- LaGdSc$_{2}$O$_{6}$ (space group Pmc2$_{1}$, No. 26): DFT (PBE) volume per atom 13 Å^3/atom
- V$_{3}$Be$_{2}$ (space group P4/mbm, No. 127): r2SCAN meta-GGA volume per atom 11 Å^3/atom